{"compound": "amorphous InGaO_x (In/Ga = 1/5)", "system": "O atom (bonded to 1 In and 2 Ga; 3.19 Å from the defect) at an O vacancy (charge 0; the missing O was bonded to 3 Ga; nearest metals Ga at 1.5 Å, Ga at 1.7 Å, Ga at 1.9 Å, Ga at 3.6 Å and Ga at 3.6 Å)", "method": "HSE06 on r2SCAN geometries", "remark": "such values missed their lab check; a learned potential made the glass", "C_Q(¹⁷O) [MHz]": 5.47}
{"compound": "amorphous In-Ga-Zn oxide (In:Ga:Zn = 2:3:1)", "system": "O atom (bonded to 1 In, 1 Ga and 1 Zn; 3.45 Å from the defect) at an O vacancy (charge +2; the missing O was bonded to 2 Ga and 1 Zn; nearest metals Zn at 2.2 Å, In at 2.5 Å, Ga at 2.7 Å, Ga at 3.0 Å and Zn at 3.2 Å)", "method": "r2SCAN", "remark": "such values missed their lab check; a learned potential made the glass", "C_Q(¹⁷O) [MHz]": -2.38, "asymmetry parameter of the nuclear quadrupole interaction": 0.78}